According to r²SCAN+rVV10, a film of Rh₂P(100) on LaN(100) (remark: this method failed a lab check: work of separation) has a work of separation of 3.39 J/m2.
According to r²SCAN+rVV10, the Ta₃N₅(110)/Os(0001) interface (remark: this method failed its lab check) has a work of separation of 2.19 J/m2, a work of adhesion (capped at twice the metal surface energy) of 2.19 J/m2 and a wetting angle θ of 114 degrees.
According to r²SCAN+rVV10, Pmmn Ag3Sn(001) on Pnma PtSi(100) has a work of separation of 1.96 J/m2, a shortest distance across the interface of 2.38 Å and a work function of the film minus that of the substrate of -0.70 eV.
At the r²SCAN+rVV10 level, a film of IrF₃(10-14) on Te(10-10) shows a work of separation of 2.15 J/m2, a shortest distance across the interface of 2.46 Å and an interfacial dipole of 2.44 eV.